First-principles data

r²SCAN gives FeNi$_2$ (C2/m) a free-carrier plasma frequency of 6.22 eV, a root-mean-square Fermi velocity of 5.16 ×10⁵ m/s, an electrical resistivity times electron MFP of 9.69 ×10⁻¹⁶ Ω m², a lowest plasma frequency ω$_p$ of 6.16 eV, a maximum plasma frequency of 6.30 eV and a resistivity × MFP along the best axis of 8.80 ×10⁻¹⁶ Ω m².

r²SCAN gives Au$_3$Ba$_2$Sn (Imm2) a free-carrier plasma frequency of 2.79 eV, a root-mean-square Fermi velocity of 4.35 ×10⁵ m/s, an electrical resistivity times electron MFP of 29.9 ×10⁻¹⁶ Ω m², a lowest plasma frequency ω$_p$ of 2.28 eV, a maximum plasma frequency of 3.47 eV and a resistivity × MFP along the best axis of 19.2 ×10⁻¹⁶ Ω m².

r²SCAN predicts that Re$_4$V$_5$ (I4/mmm) has a free-carrier plasma frequency of 5.68 eV, a root-mean-square Fermi velocity of 6.02 ×10⁵ m/s, an electrical resistivity times electron MFP of 9.75 ×10⁻¹⁶ Ω m², a lowest plasma frequency ω$_p$ of 5.52 eV, a maximum plasma frequency of 5.98 eV and a resistivity × MFP along the best axis of 8.62 ×10⁻¹⁶ Ω m².

r²SCAN predicts that AuHfZr$_2$ (P4/mmm) has a free-carrier plasma frequency of 3.24 eV, a root-mean-square Fermi velocity of 3.61 ×10⁵ m/s, an electrical resistivity times electron MFP of 18.7 ×10⁻¹⁶ Ω m², a lowest plasma frequency ω$_p$ of 2.79 eV, a maximum plasma frequency of 3.45 eV and a resistivity × MFP along the best axis of 16.6 ×10⁻¹⁶ Ω m².

r²SCAN predicts that H$_4$NiRa (Cmcm) has a free-carrier plasma frequency of 0.67 eV, a root-mean-square Fermi velocity of 2.51 ×10⁵ m/s, an electrical resistivity times electron MFP of 298 ×10⁻¹⁶ Ω m², a lowest plasma frequency ω$_p$ of 0.56 eV, a maximum plasma frequency of 0.72 eV and a resistivity × MFP along the best axis of 256 ×10⁻¹⁶ Ω m².

r²SCAN gives Al$_3$Au$_2$La (P6/mmm) a free-carrier plasma frequency of 5.50 eV, a root-mean-square Fermi velocity of 9.07 ×10⁵ m/s, an electrical resistivity times electron MFP of 15.2 ×10⁻¹⁶ Ω m², a lowest plasma frequency ω$_p$ of 5.20 eV, a maximum plasma frequency of 5.64 eV and a resistivity × MFP along the best axis of 14.0 ×10⁻¹⁶ Ω m².

r²SCAN predicts that Al$_3$Ca$_2$InZn$_4$ (P$\bar{4}$m2) has a free-carrier plasma frequency of 5.95 eV, a root-mean-square Fermi velocity of 8.94 ×10⁵ m/s, an electrical resistivity times electron MFP of 12.9 ×10⁻¹⁶ Ω m², a lowest plasma frequency ω$_p$ of 5.52 eV, a maximum plasma frequency of 6.15 eV and a resistivity × MFP along the best axis of 12.0 ×10⁻¹⁶ Ω m².

r2SCAN+rVV10 gives Ta$_5$Te$_8$ (C2/m) a free-carrier plasma frequency of 1.65 eV, a root-mean-square Fermi velocity of 2.61 ×10⁵ m/s, an electrical resistivity times electron MFP of 53.8 ×10⁻¹⁶ Ω m², a lowest plasma frequency ω$_p$ of 1.16 eV, a maximum plasma frequency of 2.31 eV and a resistivity × MFP along the best axis of 30.3 ×10⁻¹⁶ Ω m².

r²SCAN gives Al$_3$Zn$_2$ (C2/m) a free-carrier plasma frequency of 9.19 eV, a root-mean-square Fermi velocity of 12.1 ×10⁵ m/s, an electrical resistivity times electron MFP of 7.61 ×10⁻¹⁶ Ω m², a lowest plasma frequency ω$_p$ of 8.36 eV, a maximum plasma frequency of 10.24 eV and a resistivity × MFP along the best axis of 6.51 ×10⁻¹⁶ Ω m².

r²SCAN gives Y2Pd3CuGe4 (P-4m2) a free-carrier plasma frequency of 5.25 eV, a root-mean-square Fermi velocity of 7.02 ×10⁵ m/s, an electrical resistivity times electron MFP of 13.1 ×10⁻¹⁶ Ω m², a lowest plasma frequency ω$_p$ of 4.76 eV, a maximum plasma frequency of 5.48 eV and a resistivity × MFP along the best axis of 11.9 ×10⁻¹⁶ Ω m².

r²SCAN predicts that Ca5Ga (P4/mmm) has a free-carrier plasma frequency of 3.55 eV, a root-mean-square Fermi velocity of 4.51 ×10⁵ m/s, an electrical resistivity times electron MFP of 20.1 ×10⁻¹⁶ Ω m², a lowest plasma frequency ω$_p$ of 3.44 eV, a maximum plasma frequency of 3.75 eV and a resistivity × MFP along the best axis of 17.2 ×10⁻¹⁶ Ω m².

r²SCAN gives Ge$_2$Pt$_7$Sn (I4/mmm) a free-carrier plasma frequency of 4.40 eV, a root-mean-square Fermi velocity of 6.21 ×10⁵ m/s, an electrical resistivity times electron MFP of 17.0 ×10⁻¹⁶ Ω m², a lowest plasma frequency ω$_p$ of 4.27 eV, a maximum plasma frequency of 4.65 eV and a resistivity × MFP along the best axis of 13.8 ×10⁻¹⁶ Ω m².